Crystal  Symmetry  System  Functional  E_form [eV]
Sc2ZrCo3  P-3m1  neutral Sc vacancy (site 1 of 3), 36-atom cell, from the pure elements  PET-OMat-S (machine-learned potential)  2.87